crystal; system; theory; remark; energy relative to the wurtzite phase [meV per formula unit]
In-doped zinc-blende AlN (4.17% of cations replaced); stress-free, one quasi-random Al46In2N48 cell; HSE06 on r²SCAN+rVV10 geometries; not checked against measurements; 47.9
rock-salt Al0.75Sc0.25N doped with 8.33 at.% In (cation basis); stress-free, one quasi-random Al32Sc12In4N48 cell; DFT-PBEsol; the same calculation in r2SCAN+rVV10 missed its lab check; 140.6
Sc-doped zinc-blende GaN (16.7% of cations replaced); stress-free, one quasi-random Ga40Sc8N48 cell; DFT-PBEsol; not checked against measurements; 25.1
nonpolar layered hexagonal Al0.67Sc0.33N with its layers held flat and calcium substituting for 2.08% of the cations and oxygen for 2.08% of the anions; stress-free, one quasi-random Al31Sc16CaN47O cell; DFT-PBEsol; not checked against measurements; 45.1
layered hexagonal (held flat) GaN with Mg on 12.5% of the cation sites and Hf on 12.5% of the cation sites; stress-free, one quasi-random Ga36Mg6Hf6N48 cell; DFT (LDA); not checked against measurements; 266.8
rock-salt AlN doped with 50 at.% Sc (cation basis); stress-free, one quasi-random Al24Sc24N48 cell; DFT-r2SCAN; the same calculation in r2SCAN+rVV10 missed its lab check; -78.2
rock salt AlN with Zn on 4.17% of the cation sites and Ta on 2.08% of the cation sites; stress-free, one quasi-random Al45Zn2TaN48 cell; r²SCAN+rVV10; this method missed its lab check; 309.8
rock-salt AlN doped with 8.33 at.% Cr (cation basis); stress-free, one quasi-random Al44Cr4N48 cell; r²SCAN+rVV10; "this method missed its lab check; an electronic state is unsure"; 144.6
zinc blende ZnO with uncompensated vacancies on 4.17% of the O sites; stress-free, Zn48O46 cell; r²SCAN+rVV10; not checked against measurements; 17.9
layered hexagonal (held flat) AlN with Ca on 16.7% of the cation sites and Hf on 16.7% of the cation sites; stress-free, one quasi-random Al32Ca8Hf8N48 cell; DFT-r2SCAN; not checked against measurements; 169.4
rock salt AlN with Er on 33.3% of the cation sites; stress-free, one quasi-random Al32Er16N48 cell; DFT (LDA); the same calculation in r2SCAN+rVV10 missed its lab check; 208.0
zinc-blende-type AlN alloyed with Ca and Zr at cation fractions of 25% and 25%, respectively; stress-free, one quasi-random Al24Ca12Zr12N48 cell; DFT (LDA); not checked against measurements; 144.1